DFT results

Q: What does DFT (PBE) give for C2 Si1 Ta1 (space group P3m1) (+0.5% biaxial strain in the (0001) plane)?
A: The unit-cell parameter a is 3.243 Å, the length of lattice vector c is 16.43 Å, the volumetric mass density is 7.758 g/cc, the mean NN distance is 1.977 Å, the d_min(Ta–first shell) is 2.030 Å and the maximum first-shell bond length around tantalum is 2.168 Å.

Q: What does PBE+D3(BJ) give for Ga6TeS2Se3 (space group P321) (-2.4% biaxial strain in the (0001) plane)?
A: The unit-cell parameter a is 6.367 Å, the length of lattice vector c is 16.27 Å, the volumetric mass density is 4.925 g/cc, the mean NN distance is 2.423 Å, the d_min(Ga–first shell) is 2.349 Å and the maximum first-shell bond length around gallium is 2.630 Å.